Computed values

Within strained cells' levels (r²SCAN, without spin-orbit coupling), Bi2Te2Se (R-3m, #166) is found to have an electron deformation potential of 5.0 eV.
HfTi2N4 (Cmcm, #63) was studied in r2SCAN (remark: without scattering by electrons; metallic, and in good metals electrons carry most of the heat; the lattice part leaves out scattering by electrons, so may be too high), where its κ_lat along the a axis at 300 K from the phonon Boltzmann equation in r2SCAN equals 13.77 W m-1 K-1, its r2SCAN lattice thermal conductivity κL in the b direction at 300 K from the phonon Boltzmann equation equals 5.30 W m-1 K-1, its lattice thermal conductivity along [001] at 300 K obtained by solving the BTE with r2SCAN force constants equals 5.16 W m-1 K-1, its isotopically pure average lattice thermal conductivity at 300 K (r2SCAN, BTE) equals 8.12 W m-1 K-1 and its phonon thermal conductivity κph in the direction where it is highest, from the Boltzmann equation with r2SCAN at 300 K equals 13.77 W m-1 K-1.